Simulation summary

the reaction Co(tmeda)Cl2* + SiI3* → Co(tmeda)Cl* + SiClI3* on Co/Si-terminated CoSi(100) (tmeda: tetramethylethylenediamine) was studied in rev-vdW-DF2 (remark: this method missed its lab check; close to its periodic image, so may depend on the cell's size; the barrier may be too low, as DFT didn't follow the whole path; the barrier may be far too high, as the path may not begin at the reactant's lowest pose), where its activation energy relative to the separately adsorbed reactants equals 1.88 eV.

Within RPBE//rev-vdW-DF2, the MoF5 + SiI3 → MoF4 + SiFI3 reaction with all species adsorbed on the Si-terminated (112) surface of the tetragonal phase of MoSi2 (remark: only an estimate, as no saddle converged) is found to have an activation energy relative to the separately adsorbed reactants of 2.62 eV.

Within RPBE//rev-vdW-DF2, CCHCHCCCHO* + O* -> CCHCHCCCO* + OH* on Rh (211) is found to have an activation energy relative to the separately adsorbed reactants of 1.47 eV.

Within r²SCAN+rVV10//rev-vdW-DF2, the reaction NiCp2* + O* → Ni(cyclo[CCHCHCHCH])(Cp)* + OH* on Ni(111) (remark: the same calculation in rev-vdW-DF2 missed its lab check) is found to have an activation energy relative to the separately adsorbed reactants of 1.09 eV.

Within rev-vdW-DF2, the reaction NH3* + I* → NH2* + HI* on Ru/Si-terminated CsCl-type RuSi(110) (remark: this method missed its lab check) is found to have an activation energy relative to the separately adsorbed reactants of 1.89 eV.

TaF5* + H* → TaF4* + HF* on the N-terminated ε-TaN(10-11) surface was studied in optB88-vdW//rev-vdW-DF2 (remark: the same calculation in rev-vdW-DF2 missed its lab check; a lower path, on which other bonds change too, may exist; only an estimate, as no saddle converged; a reactant or product has no intact minimum), where its activation energy relative to the separately adsorbed reactants equals 3.04 eV.

the reaction TiF* + H* → Ti* + HF* on Si-terminated C54-TiSi2(111) was studied in RPBE//rev-vdW-DF2 (remark: the saddle is only one stage's, and another may be higher; DFT didn't follow the whole path; the saddle is mainly another motion than the bond's breaking; the top lies below the separated reactants or products), where its activation energy relative to the separately adsorbed reactants equals 2.05 eV.

Within r²SCAN+rVV10//rev-vdW-DF2, the reaction Al(C2H5)2* + RhCl(CO)2* → Al(C2H5)2Cl* + Rh(CO)2* on Al/Rh-terminated RhAl(110) (remark: the same calculation in rev-vdW-DF2 missed its lab check) is found to have an activation energy relative to the separately adsorbed reactants of 0.41 eV.

Within rev-vdW-DF2, the reaction Cu(P(CH3)3)(Cp)* + O* → Cu(cyclo[CCHCHCHCH])(P(CH3)3)* + OH* on Cu(111) (remark: this method missed its lab check; a lower minimum lies just before the saddle) is found to have an activation energy relative to the separately adsorbed reactants of 0.26 eV.

the reaction Mo(EtCp)2* + H* → Mo(EtCp)* + EtCpH* on Mo(110) (EtCpH: 1-ethylcyclopentadiene) was studied in rev-vdW-DF2 (remark: this method missed its lab check; the saddle is only one stage's, and another may be higher; DFT didn't follow the whole path), where its activation energy relative to the separately adsorbed reactants equals 1.78 eV.

Within r²SCAN+rVV10//rev-vdW-DF2, CH2C(O)CCO* + O* -> CHC(O)CCO* + OH* on Ir (211) (remark: the same calculation in rev-vdW-DF2 missed its lab check) is found to have an activation energy relative to the separately adsorbed reactants of 1.76 eV.

Within optB88-vdW//rev-vdW-DF2, the reaction Sc(MeCp)* + H* → Sc* + MeCpH* on Al/Sc-terminated Al3Sc(111) (MeCpH: 1-methylcyclopentadiene) (remark: the same calculation in rev-vdW-DF2 missed its lab check; only an estimate, as no saddle converged) is found to have an activation energy relative to the separately adsorbed reactants of 2.67 eV.

the conversion of Ir(CH2CHCH2)3* + H* into Ir(CH2CHCH2)2* + CH3CHCH2* on the Si-terminated IrSi(011) slab (bulk cell with b < a < c) was studied in rev-vdW-DF2 (remark: this method missed its lab check; DFT didn't follow the whole path), where its activation energy relative to the separately adsorbed reactants equals 1.02 eV.

the reaction NiCp2* + H* → Ni(Cp)* + CpH* on Ni-terminated δ-Ni2Si(100) (axes b < a < c) was studied in RPBE//rev-vdW-DF2 (remark: the path may rise further; only an estimate, as no saddle converged), where its activation energy relative to the separately adsorbed reactants equals 1.32 eV.

Within optB88-vdW//rev-vdW-DF2, the reaction Al(CH3CH(CH2)CH3)2* + TiCpCl3* → Al(CH3CH(CH2)CH3)2Cl* + TiCpCl2* on Al-terminated γ-TiAl(110) (remark: the same calculation in rev-vdW-DF2 missed its lab check; only an estimate, as no saddle converged) is found to have an activation energy relative to the separately adsorbed reactants of 0.47 eV.

Within RPBE//rev-vdW-DF2, the reaction NH2* + O* → NH* + OH* on Al/Ni-terminated NiAl(110) (remark: a lower minimum lies just before the saddle) is found to have an activation energy relative to the separately adsorbed reactants of 1.17 eV.